First-principles data

| crystal | symmetry | system | method | remark | result |
|---|---|---|---|---|---|
| HfNiCuIn | P-3m1 | neutral Cu-on-Ni antisite, 32-atom cell | DFT (r2SCAN) | - | mean outward shift of the defect site's first shell of neighbours 0.018 Å; largest shift of a host atom 0.091 Å |
| hafnium zirconium tin sulfide Hf2Zr2SnS10 | C2/m, monoclinic | - | r2SCAN+D3(BJ) | - | electron effective mass 0.63 m_e |
| Sc-Pt-Zn compound Sc2Pt5Zn | Pbam, orthorhombic | (100) face, 5.6 Å film | DFT (r2SCAN) | - | density of states within about 0.2 eV of the Fermi level 0.392 states/eV per atom |
| BrHOSr(010) slab | C2/m, monoclinic | 4.2 Å film | HISS | - | ionization potential 7.61 eV |
| ordered AlP0.5Sb0.5(110) slab | I-42d, tetragonal | 8.2 Å film | DFT (LDA) | doubtful: it includes the strain energy of another functional's geometry | surface energy 0.87 J/m2 |
| As3TeY4 | P6_3/mmc, hexagonal | substitutional I on the Te site, 1 in 6 | r2SCAN+SOC | doubtful: it includes the strain energy of another functional's geometry | substitution energy 1.06 eV |
| potassium palladium cadmium chloride K2PdCd2Cl8 | C2/m, monoclinic | - | DFT (PBEsol) | - | formation energy -1.26 eV/atom |
| Ag2AsBiCu4Se8 | Amm2, orthorhombic | - | hybrid DFT (HSE06) | - | formation energy -0.20 eV/atom |